Crystal  Symmetry  System  Method  E$_{surf}$ [J/m2]
K2NiF4-type RuBa$_2$O$_4$  I4/mmm, No. 139  (0 0 1) surface plane, terminated by O over Ba  DFT-r2SCAN  0.47